Simulation summary

Calculations on Li12Au4SO11 (Amm2) (+1.5% uniaxial strain along [010]) with DFT-PBEsol yield a calculated band gap of 1.4 eV.
Calculations on half-Heusler BiCoZr (+3% biaxial strain in the (110) plane) with CHGNet 0.3.0 (machine-learned potential) yield an energy relative to the unstrained cell of 7.315 meV/atom and a mean in-plane stress, positive in tension of 1.654 GPa.
With DFT-PBE, we obtain for Mo₂Fe (P3̄m1, no. 164) (P-3m1 order with 42% unlike pairs) (remark: doubtful: it includes the strain energy of another functional's geometry) a formation energy of 0.1 eV/atom.
With DFT (LDA), we obtain for In2GaPAs2 (Imm2) a formation energy of -0.2 eV/atom.
With DFT (LDA), we obtain for Ca₄P₂O (I4/mmm, no. 139) (on the lattice of Ca4As2O) a calculated smallest direct gap of 1.401 eV.
With DFT-PBEsol, we obtain for NiCoFe (P3m1, no. 156) (+2% uniaxial strain along [0001]) a volume of 11 Å³/atom.
Calculations on AlCuNb₂ (Pmmm, no. 47) (+2% biaxial strain in the (001) plane, other dimensions held) with DFT-PBEsol yield a lowest optical phonon at the zone centre (negative if imaginary) of 100.8 cm⁻¹.
Calculations on corundum-type Ta₂Mg₄O₉ (-2.4% biaxial strain in the (11-20) plane) with DFT (r2SCAN) yield a strain normal to the (11-20) plane of 1.717 %.
With PET-OMat-S (machine-learned potential), we obtain for GeSiO₄ (Cmmm, no. 65) a lowest optical phonon at the zone centre (negative if imaginary) of 138.1 cm⁻¹.
With PBE+D3(BJ), we obtain for SbNbC2 (R3m) a hole mass (harmonic mean over directions) of 0.474 m_e.
With PET-OMAD-S (machine-learned potential), we obtain for InCsSeTe (Fmmm, no. 69) (remark: without LO-TO splitting) a highest zone-center phonon of 210 cm-1.
With r²SCAN+rVV10, we obtain for GaAl₂InSc₄N₈ (P2/m, no. 10) (+2% uniaxial strain along [010]) an electron effective mass of 0.34 m_e.